When LaCoSiH (space group P4/nmm) is calculated with DFT (r2SCAN), the density ρ is 5.96 g/cm³, the energy relative to competing phases is -14 meV/atom, the cohesive energy (E_coh) is 4.61 eV/atom and the total DOS at the Fermi energy is 0.48 per eV per atom.
We ran DFT (r2SCAN) on Zn2Mn3Si5N10 (space group Cm) and found that its density ρ is 4.54 g/cm³, its energy relative to competing phases is 60 meV/atom and its cohesive energy (E_coh) is 5.14 eV/atom.
When Sc4ReRu6As6 (space group Im-3m) is calculated with DFT (r2SCAN), the density ρ is 8.86 g/cm³, the energy relative to competing phases is 55 meV/atom, the cohesive energy (E_coh) is 5.43 eV/atom and the total DOS at the Fermi energy is 0.34 per eV per atom.
When CuPt-ordered InSb0.5As0.5 (space group R3m) is calculated with r²SCAN+rVV10, the density ρ is 5.64 g/cm³, the energy relative to competing phases is 27 meV/atom, the cohesive energy (E_coh) is 3.04 eV/atom and the total DOS at the Fermi energy is 0.01 per eV per atom.